Simulation summary

crystal; space group; case; theory; lattice constant a [angstrom]; unit-cell edge length b [angstrom]; lattice parameter c [angstrom]; average distance from the impurity site to the 5 nearest atoms [angstrom]; lattice volume change on a per-atom basis [%]
Ba4PoI4; C2/m; S substituting for I (5-fold site), 1 in 12; r2SCAN; 16.18; 4.956; 12.14; 3.154; -0.957